First-principles data

[r2SCAN meta-GGA] CrFe2Zn (Cmmm): ⟨V_Bader⟩(Cr) = 11.2 Å^3, ⟨V_Bader⟩(Fe) = 12.1 Å^3, ⟨V_Bader⟩(Zn) = 12.5 Å^3
[r2SCAN meta-GGA] A15 Nb3Os (Pm-3n, no. 223): elastic stiffness C11 = 434 GPa, elastic stiffness C12 = 138 GPa, elastic stiffness C44 = 68.3 GPa
[r²SCAN with spin–orbit coupling] tetragonal La2 N2 Te2 Zr1 (I4/mmm, no. 139): depth of the split-off band below the valence-band maximum = 0.56 eV, valence-band spin splitting Δv = 0.00 meV, k-linear spin-splitting coefficient of the valence band = 0.00 eV Å, conduction band spin-splitting energy = 0.00 meV, coefficient α of the linear-in-k spin splitting in the conduction band = 0.00 eV Å
[r2SCAN meta-GGA] PtAs2 (Pnnm): unscreened free-carrier plasma energy ħω_p = 2.19 eV, minimum principal-axis bare plasma energy ħω_p,min = 2.11 eV, energy of the lowest plasmon mode = 20.56 eV, onset of interband transitions = 0.64 eV, opaque-surface solar absorptance α_sol = 51 %, T_lum (film thickness 10 nm) = 17 %
[r2SCAN meta-GGA] triclinic Lu3 O12 Y5 (P1, no. 1): elastic stiffness C44 = 71.7 GPa, elastic stiffness C55 = 64.6 GPa, elastic stiffness C66 = 64.5 GPa, elastic stiffness C14 = 0.4 GPa, elastic stiffness C15 = 0.4 GPa, elastic stiffness C16 = -0.4 GPa
[r2SCAN meta-GGA] hexagonal In3 Sr1 (P63/mmc, no. 194): 5s-projected electron count per In site in the occupied bands = 1.3, occupied In 5s band center relative to the Fermi level = -4.85 eV, 5p-projected electron count per In site in the occupied bands = 2.1, occupied In 5p band center relative to the Fermi level = -2.47 eV
[r2SCAN meta-GGA] tetragonal Cu1 Sc5 Zn4 (P4/mmm, no. 123): ⟨V_Bader⟩(Sc) = 12.1 Å^3, ⟨V_Bader⟩(Cu) = 23.3 Å^3, ⟨V_Bader⟩(Zn) = 24.4 Å^3
[HSE06 hybrid DFT] triclinic C26H26N2S4 (P1, no. 1): calculated minimum direct band gap = 2.12 eV, calculated fundamental gap including spin–orbit effects = 2.12 eV
[r²SCAN+rVV10] cubic Au1 Sn1 Te1 (P213, no. 198): unscreened free-carrier plasma energy ħω_p = 3.08 eV, energy of the lowest plasmon mode = 14.77 eV, opaque-surface solar absorptance α_sol = 42 %, T_lum (film thickness 10 nm) = 16 %, mean imaginary part of the interband dielectric function from 800 to 2500 nm = 38
[r2SCAN meta-GGA] hexagonal C1 Ga1 Ta1 Zr1 (P-6m2, no. 187): interband ε2 at 0.5 eV = 37, interband ε2 at 0.75 eV = 38, interband ε2 at 1 eV = 33, interband ε2 at 1.25 eV = 32, interband ε2 at 1.5 eV = 25, interband ε2 at 2 eV = 18
[r2SCAN meta-GGA] rhombohedral Mg2 Pd1 Zn3 (R-3m, no. 166): electronic density of states at the Fermi level N(EF) = 0.27 per eV per atom
[r²SCAN shifted to the HSE06 gap] monoclinic Gd3 La13 O24 (C2, no. 5): energy at which direct absorption first reaches 1 per micrometre = 5.22 eV, calculated optical absorption onset relative to Eg = 0.19 eV, energy at which direct absorption first reaches 10 per micrometre = 5.70 eV, α_direct at λ = 589 nm = 0.00 per μm, ideal solar cell efficiency η (thickness L = 0.5 μm, direct absorption) = 0.0 %
[r2SCAN meta-GGA] tetragonal Ru5 Sc4 V1 (P4/mmm, no. 123): perceptual lightness L* = 78, redness (a*) = -1, CIELAB yellow-blue coordinate b* = 1, C* (CIELAB color) = 2
[HSE06 hybrid DFT] triclinic C12H14Cl2N2Pd (P-1, no. 2): calculated minimum direct band gap = 4.08 eV, calculated fundamental gap including spin–orbit effects = 4.04 eV
[r2SCAN meta-GGA] tetragonal Ag2 Sr5 Zn1 (I4/mcm, no. 140): ħω_p = 2.38 eV, root-mean-square Fermi velocity = 3.75 ×10⁵ m/s, ρ·λ = 34.4 ×10⁻¹⁶ Ω m², smallest intraband plasma frequency = 2.25 eV, plasma frequency along the direction where it is highest = 2.44 eV, ρ0λ along the best axis = 32.5 ×10⁻¹⁶ Ω m²
[r2SCAN meta-GGA] monoclinic B2 Ba1 F8 (C2/m, no. 12): energy above the convex hull = 0.0 meV per atom, cohesive energy of the solid = 5.45 eV atom⁻¹, ρ = 3.73 g/cm3